Simulation summary

beta-Ga2O3 (010) (clean surface), surface O atom (bonded to 2 Ga, and to Si of the adsorbate; level with the adsorbate-free surface's top heavy atom) beside reacted SiH2I2 (split into SiH2 (on O) and 2 × I (on Ga)), coverage 0.73 per nm² by HSE06 ΔSCF on r2SCAN+rVV10 geometries (remark: its lab check passed, but had no case like this; the surface is metastable, as it has a lower form; other products may be lower) → BE(O 1s) relative to E_vac of the surface prior to adsorption (single-line experimental calibration) 537.85 eV, O 1s relative binding energy (substrate line set to zero) 1.56 eV
β-Si3N4(0001) with surface densities of 6.0 nm⁻² for NH2 and 6.0 nm⁻² for NH, band of the N-H stretch of hydrogen-bonded NH2 bonded to Hf and Si (the lower in wavenumber of 2 such; one mode per cell) at the reacting site after the step N-HfCl(NH2)2* + NH3 → N-Hf(NH2)3* + HCl (earlier: HfCl4 binds at N-H and loses Cl as HCl, then NH3 replaces the grafted group's Cl with NH2, releasing HCl (twice)), 1.5 nm² cell by r2SCAN+rVV10 (remark: such values missed their lab check in r2SCAN+rVV10; the product may have lower forms) → harmonic vibrational wavenumber ν̃ 3259 cm-1, vibrational wavenumber in the harmonic approximation with hydrogen exchanged for deuterium 2368 cm-1
ZrSi2 [Cmcm], interstitial B, B takes a site of Si and pushes that atom out, under 1 bar each of B2H6 and H2, if no compound forms by DFT (r2SCAN) (remark: not checked against measurements) → base-10 logarithm of the solid solubility of boron at 100 °C in atoms per matrix atom -26.9, base-10 logarithm of the solid solubility of boron at 400 °C in atoms per matrix atom -12.7, base-10 logarithm of the solid solubility of boron at 800 °C in atoms per matrix atom -6.0
magnesium substituted for nickel at the (011) twin boundary in MnP-structured NiSi, 3.01 solute atoms per nm² by DFT (r2SCAN) (remark: the solute changed the boundary's structure) → closest Mg-Si approach 2.54 Å, closest Mg-Ni approach 2.61 Å, Bader partial charge on the Mg solute 1.60 e, Δδn (normal expansion, relative to clean GB) 0.38 Å